Pmmn Ag3Sn(021) on Cmce P(010) / r2SCAN+rVV10 with HSE06 band edges (remark: this method failed a lab check: a barrier's change between two metals on one substrate) / electron barrier 0.24 eV / hole barrier 0.15 eV
beryllium (0001) on top of β-gallia-type gallium oxide (100) / r2SCAN+rVV10 with HSE06 band edges / electron barrier 0.65 eV
titanium/SiGe (001) interface / r2SCAN with HSE06 band edges / electron barrier 0.39 eV / hole barrier 0.64 eV
YZn/3C-SiC (001) interface / r2SCAN with HSE06 band edges (remark: this method failed its lab check) / electron barrier 0.46 eV / hole barrier 1.76 eV
iridium/gallium phosphide (001) interface / r2SCAN with HSE06 band edges (remark: this method failed a lab check: a barrier's change between two contacts on one III–V crystal; this method failed a lab check: a barrier's change between two nitrides or other such compounds on Si or Ge) / electron barrier 0.98 eV / hole barrier 1.25 eV
1L h-BN/titanium ditelluride interface / r2SCAN+rVV10 with HSE06 band edges / electron barrier 3.821 eV / hole barrier 1.80 eV
tantalum digermanide/germanium (001) interface / r2SCAN with HSE06 band edges / electron barrier 0.61 eV / hole barrier 0.04 eV
monolayer MoSe2 on Os(10-10) / r2SCAN+rVV10 with HSE06 band edges (remark: this method failed a lab check: a barrier's change between two contacts, against spectra) / electron barrier 0.829 eV / hole barrier 0.976 eV
cobalt aluminide/indium phosphide (110) interface / r2SCAN with HSE06 band edges (remark: this method failed a lab check: a barrier's change between two contacts on one III–V crystal; this method failed a lab check: a barrier's change between two nitrides or other such compounds on Si or Ge) / electron barrier 0.32 eV / hole barrier 1.02 eV
cubic lanthanum bismuthide (100)/orthorhombic cadmium diphosphide (100) interface / r2SCAN+rVV10 with HSE06 band edges (remark: this method failed a lab check: a barrier's change between two metals on one substrate) / electron barrier 1.15 eV / hole barrier 0.97 eV
Hf2Au/β-Ga2O3 (001) interface / r2SCAN with HSE06 band edges (remark: this method failed its lab check) / electron barrier -0.16 eV / hole barrier 4.35 eV
cubic iron rhodium (100)/orthorhombic Ba3P4 (100) interface / r2SCAN+rVV10 with HSE06 band edges (remark: this method failed a lab check: a barrier's change between two metals on one substrate) / electron barrier 0.53 eV / hole barrier 0.54 eV
YRh5 on GaN(10-10) / r2SCAN with HSE06 band edges (remark: this method failed its lab check) / electron barrier 1.15 eV / hole barrier 2.01 eV
V2C on α-Ga2O3(0001) / r2SCAN with HSE06 band edges (remark: this method failed its lab check) / electron barrier 0.17 eV / hole barrier 4.45 eV
nickel (001) on top of barium tungstate (001) / r2SCAN+rVV10 with HSE06 band edges / electron barrier 2.02 eV
cubic trinickel silicide (100)/trigonal calcium magnesium nitride (10-11) interface / r2SCAN+rVV10 with HSE06 band edges (remark: this method failed a lab check: a barrier's change between two metals on one substrate) / electron barrier 1.73 eV / hole barrier 1.57 eV
C2/m Ni3Sn4(20-1) on C2/c LaNbO4(010) / r2SCAN+rVV10 with HSE06 band edges (remark: this method failed a lab check: a barrier's change between two metals on one substrate) / electron barrier 0.92 eV / hole barrier 4.34 eV
molybdenum/cadmium telluride (001) interface / r2SCAN with HSE06 band edges (remark: this method failed a lab check: a barrier's change between two contacts on one III–V crystal; this method failed a lab check: a barrier's change between two nitrides or other such compounds on Si or Ge) / electron barrier 0.55 eV / hole barrier 0.69 eV [lab value: Mo on CdTe: Schottky barrier for holes 0.51 eV (film, back contact of CdTe solar cell, highest value found, J-V-T)]
AgZn/silicon (001) interface / r2SCAN with HSE06 band edges (remark: this method failed its lab check) / electron barrier 0.67 eV / hole barrier 0.45 eV
Pd(001) on ScN(001) (rock salt structure) / r2SCAN+rVV10 with HSE06 band edges / electron barrier 0.24 eV
TiN on GaAs(110) / r2SCAN with HSE06 band edges (remark: this method failed a lab check: a barrier's change between two contacts on one III–V crystal; this method failed a lab check: a barrier's change between two nitrides or other such compounds on Si or Ge) / electron barrier 0.43 eV / hole barrier 0.79 eV [lab value: TiN on GaAs: Schottky barrier for electrons 0.61 eV (298 K, FATFET gate, oxygen-containing evaporated TiN film under Au, ideality factor 1.12, forward I-V)]
rhombohedral diyttrium carbide (0001)/cubic yttrium platinum antimonide (110) interface / r2SCAN+rVV10 with HSE06 band edges (remark: this method failed a lab check: a barrier's change between two metals on one substrate) / electron barrier 0.70 eV / hole barrier -0.05 eV
platinum monogermanide/aluminum phosphide (001) interface / r2SCAN with HSE06 band edges (remark: this method failed a lab check: a barrier's change between two contacts on one III–V crystal; this method failed a lab check: a barrier's change between two nitrides or other such compounds on Si or Ge) / electron barrier 0.90 eV / hole barrier 1.36 eV
ytterbium/3C-SiC (110) interface / r2SCAN with HSE06 band edges (remark: this method failed its lab check) / electron barrier 0.67 eV / hole barrier 1.55 eV
ScCo/silicon (110) interface / r2SCAN with HSE06 band edges (remark: this method failed its lab check) / electron barrier 0.32 eV / hole barrier 0.80 eV
C49-TiSi2/6H-SiC (000-1) interface / r2SCAN with HSE06 band edges (remark: this method failed its lab check) / electron barrier 1.21 eV / hole barrier 1.70 eV
Pt2Ga3/InAlAs2 (001) interface / r2SCAN with HSE06 band edges (remark: this method failed its lab check) / electron barrier 0.60 eV / hole barrier 0.76 eV
Co(0001) on TiO2-ended BaTiO3(001) (cubic perovskite structure) / r2SCAN+rVV10 with HSE06 band edges / electron barrier 0.18 eV
Zr2Rh/H-terminated diamond (110) interface / r2SCAN with HSE06 band edges (remark: this method failed its lab check) / electron barrier 4.48 eV / hole barrier 0.81 eV
Pr0.7Al0.3O1.5/4H-SiC / r2SCAN with hybrid band edges (remark: a learned potential made the glass; this method failed a lab check: barrier for electrons; 4f levels left out) / electron barrier 0.339 eV
antimony (0001) on top of baddeleyite-type hafnium oxide (001) / r2SCAN+rVV10 with HSE06 band edges / electron barrier 1.93 eV
1L indium monoselenide/osmium (10-10) interface / r2SCAN+rVV10 with HSE06 band edges (remark: the sheet didn't stay whole; this method failed a lab check: a barrier's change between two contacts, against spectra) / electron barrier 0.922 eV / hole barrier 1.49 eV